Q: What does r2SCAN give for an O atom (bonded to 1 In, 1 Ga and 1 Zn; 2.52 Å from the defect) at interstitial H (charge +1; as a hydroxyl; nearest metals Ga at 2.4 Å, Zn at 2.5 Å, Zn at 2.7 Å, Zn at 2.8 Å and Ga at 2.9 Å) in amorphous form of InGaZnO4 (remark: such values missed their lab check; a learned potential made the glass; includes a lasting rearrangement of the glass)?
A: The ¹⁷O quadrupolar coupling constant C_Q is 5.35 MHz and the EFG asymmetry parameter η is 0.23.